Computed values

1. ordered W₀.₅Mo₀.₅Se₀.₂₅Te₁.₇₅ [P3m1, trigonal], -3% (0001) biaxial strain: optB88-vdW harmonic mean of the directional hole effective masses 0.742 m_e, strain energy per atom 24.14 meV atom⁻¹, average in-plane normal stress (+ tensile, − compressive) -5.101 GPa
2. BiMn₂CuSe₄ [Cm, monoclinic], uniaxial [010] strain of -1%: PBEsol (remark: doubtful: the gap is so narrow that the bands may be inverted) harmonic mean of the directional hole effective masses 1.116 m_e
3. In₂GeSiO₇ [Cm, monoclinic]: r²SCAN (remark: doubtful) harmonic mean of the directional hole effective masses 2.485 m_e
4. BaCaHf2O6 [P4/mmm], at 10 GPa: rSCAN (remark: doubtful) harmonic mean of the directional hole effective masses 1.240 m_e
5. Cu₇InO₄ [C2/m, monoclinic]: LDA harmonic mean of the directional hole effective masses 1.441 m_e
6. ordered In₀.₂₅Ga₀.₇₅S [P3m1, trigonal]: LDA harmonic mean of the directional hole effective masses 0.307 m_e
7. zincblende aluminum phosphide, +1.6% (001) biaxial strain: PBE+D3(BJ) harmonic mean of the directional hole effective masses 0.373 m_e, strain energy per atom 4.123 meV atom⁻¹, average in-plane normal stress (+ tensile, − compressive) 1.992 GPa
8. ordered Ba₀.₅Sr₀.₅ZrO₃ [Amm2, orthorhombic], uniaxial [001] strain of -1.2%: AM05 harmonic mean of the directional hole effective masses 1.245 m_e
9. HfPtS2Se2 [P2/m]: PBE+D3(BJ) harmonic mean of the directional hole effective masses 0.508 m_e, Voigt–Reuss–Hill shear modulus 21.77 GPa, aggregate Young's modulus Y (VRH) 54.85 GPa, VRH Poisson's ratio 0.260
10. Sn₂HfO₆ [P-3m1, trigonal]: PBEsol harmonic mean of the directional hole effective masses 1.349 m_e
11. MnSe₂O₆ [P2₁/c, monoclinic]: PBEsol harmonic mean of the directional hole effective masses 3.195 m_e, largest local spin magnetic moment μ_spin 2.673 μB
12. CdB₂ZrO₆ [R-3, rhombohedral]: PBEsol harmonic mean of the directional hole effective masses 1.157 m_e